DFT results

PET-OMAD-S (machine-learned potential) predicts that SnSi5 [P3m1] (+2.4% biaxial strain in the (0001) plane, other dimensions held) has an E(ε) − E(0) of 13.85 meV per atom and an average in-plane stress (tensile positive) of 3.933 GPa.
In the lab, unstrained Ru2Si3 (orthorhombic, Pbcn) shows a hole mass of 7.5 m_e (derived from temperature dependence of transport, Hall mobility and Seebeck). DFT (PBEsol) gives orthorhombic Ru2Si3 (+1.8% shear strain between [001] and [100]) a mh* (harmonic average over directions) of 0.267 m0, an E(ε) − E(0) of 1.473 meV per atom and a stress in shear of 1.902 GPa.
Experimentally, ScN (rock-salt, Fm-3m) has a smallest direct gap of 2.1 eV. HSE06 hybrid DFT gives h-ScN [P6_3/mmc] a computed Eg (direct) of 2.318 eV.
Experimentally, In0.5Ga0.5P (alloy) has a band gap of 1.99 eV (13 K, direct). GW (G₀W₀@PBE) predicts that ordered In0.5Ga0.5P [P3m1] has a computed E_gap of 1.31 eV.
DFT (PBE) predicts that FeMnPdNi [Pmmm] (+2% uniaxial strain along [010]) has a net spin moment of 1.88 μB/atom.
DFT-LDA gives LiInBr4 [Cmmm] a volume of 25.9 A^3/atom.
PBEsol+D3(BJ) predicts that AgInCuSn [Pm] (remark: doubtful: it includes the strain energy of another functional's geometry) has an E_f of 0.09 eV/atom.
DFT (PBEsol) predicts that SnSi11 [C222] (-0.75% biaxial strain in the (001) plane) has a DOS within ~0.4 eV of EF of 0.363 states/eV per atom and an average in-plane stress (tensile positive) of -1.764 GPa.
DFT (PBE) predicts that MoNbVSi6 [P2] (remark: doubtful: the k-mesh, or the interpolation on it, may be too coarse) has a DOS within ~0.2 eV of EF of 0.404 states/eV per atom.
r2SCAN meta-GGA predicts that TaPbS2 [P6_3/mmc] has a polycrystalline shear modulus in the Voigt-Reuss-Hill approximation of 29.29 GPa, a VRH Young's modulus of 78.14 GPa, a stiffness matrix element C11 of 168.6 GPa, a stiffness matrix element C12 of 56.41 GPa, a stiffness matrix element C13 of 19.44 GPa and a stiffness matrix element C33 of 179.8 GPa.
DFT (PBE) gives TiSi2N4 [I-42d] a density ρ of 3.546 g/cc, an average distance from each atom to its closest neighbor of 1.786 Å, an a-axis lattice constant of 6.763 Å, a c-axis length of 6.554 Å and an avg. NN distance at the Ti site (4 neighbors) of 1.930 Å.
MACE-MPA-0 (machine-learned potential) gives β-NiZn [Pm-3m] (-2.4% uniaxial strain along [001]) an E(ε) − E(0) of 0.546 meV per atom and a uniaxial normal stress (compression negative) of -0.721 GPa.
PBE+D3(BJ) predicts that Sb2SSeI2 [P2_1/m] has an a-axis lattice constant of 8.528 Å, a cell length b of 4.083 Å, a c-axis length of 10.26 Å, a density ρ of 5.655 g/cc, an average distance from each atom to its closest neighbor of 2.765 Å and a ∠(a, c) of the conventional cell of 91.03 deg.
rev-vdW-DF2 gives PbSiCSn [R3m] (at 3 GPa) an a-axis lattice constant of 3.274 Å, a c-axis length of 51.60 Å, a density ρ of 7.613 g/cc, an average distance from each atom to its closest neighbor of 2.361 Å, a d_min(Si–first shell) of 1.827 Å and a maximum first-shell bond length around silicon of 1.971 Å.
r2SCAN meta-GGA gives Li3Bi [Fm-3m] (at 2 GPa) a mh* (harmonic average over directions) of 0.238 m0.
In the lab, MnRuAs (Fe2P type, P-62m) at ambient pressure shows a saturation moment per atom of 1.3 μB. DFT-LDA gives MnRuAs [P-62m] (at 1.5 GPa) a net spin moment of 1.24 μB/atom.